r2SCAN gives W3Mo (Cmmm) an electronic density of states near the Fermi level (within about 0.2 eV) of 0.439 states/eV per atom and an average Fermi velocity of 7.882 10⁵ m/s.
BLYP+D3 predicts that a neutral Sb interstitial in In6As5Sb (Pm) (24-atom cell, from the pure elements) (remark: doubtful: it includes the strain energy of another functional's geometry) has an E_form of 3.77 eV.
LDA gives Hf_Ti (site 1 of 3) in Ti5Al2C3 MAX phase (sublattice concentration 1/20) an electronic density of states near the Fermi level (within about 0.4 eV) of 0.350 states/eV per atom.
r2SCAN predicts that Rb_Cs in rocksalt cesium fluoride (Fm-3m) (sublattice concentration 1/16) has a lattice parameter a of 5.993 Å, an average nearest-neighbor distance at the 6-coordinate dopant site of 2.903 Å and a lattice volume change on a per-atom basis of -1.048 %.
WC predicts that Ru2Rh (Cmcm) has an electronic density of states near the Fermi level (within about 0.2 eV) of 0.822 states/eV per atom.
PBEsol predicts that Sn2Si2Ge3C (R3m) (remark: doubtful: it includes the strain energy of another functional's geometry) has a SnSiGe2–SnSiC2 mixing energy (R3m endmembers as reference) of 122.8 meV atom⁻¹.
PBEsol predicts that C substituting for N in InYAl2N4 (P-42m) (12.5% C) has a net spin magnetization integrated over the cell of 1 μ_B and a largest atomic spin magnetic moment of 0.437 μ_B.
PBE0@PBE predicts that MgZnAl4O8 (I-4m2) has a theoretical widest band gap in the vicinity of the Fermi level of 7.136 eV and a theoretical energy gap between occupied and unoccupied states of 7.136 eV.
PBEsol gives BaLaFe2O6 (Fm-3m) a formation energy of -2.27 eV per atom.
LDA gives a neutral O interstitial in Hf5C4N (R-3m) (30-atom cell, from the pure elements) (remark: doubtful: it includes the strain energy of another functional's geometry) an E_form of -0.08 eV.
PET-OMat-S (machine-learned potential) gives the tetragonal Zr2Fe (101) surface (4.2 Å thick film) a surface energy per unit area of 1.51 J/m^2.
PET-MAD-S 1.6 (machine-learned potential) gives V_Te⁰ (next to 3 Cd and 3 Mg) in CdMg4SeTe4 (R-3m) (relative to the pure elements, supercell of 30 atoms) an E_form of 2.24 eV.
PET-MAD-S 1.6 (machine-learned potential) predicts that the Ir2SbAsS2 (001) surface (P21) (17.7 Å thick film) has a surface energy per unit area of 1.26 J/m^2.
PBEsol gives Cd_In in InCu3O2 (R-3m) (sublattice concentration 1/4) a lattice parameter a of 5.722 Å, a c of 9.725 Å, an average nearest-neighbor distance at the 2-coordinate dopant site of 2.411 Å and a lattice volume change on a per-atom basis of -0.860 %.
PBE predicts that In3AsSb2 (Imm2) has a lattice parameter a of 4.598 Å, a unit-cell parameter b of 13.77 Å, a c of 6.465 Å, a mass density of 5.379 g/cm3, an average nearest-neighbor distance of 2.749 Å and a shortest interatomic distance of 2.684 Å.
PBEsol gives Ta_Nb in NbMoB4 (P6/mmm) (sublattice concentration 1/4) an electronic density of states near the Fermi level (within about 0.4 eV) of 0.380 states/eV per atom.